Calculated properties

Within HSEsol, tetragonal CrSi2 (chromium silicide) (space group P4/mmm) (remark: not the ground state) is found to have a magnetic moment of 0.63 μB per atom.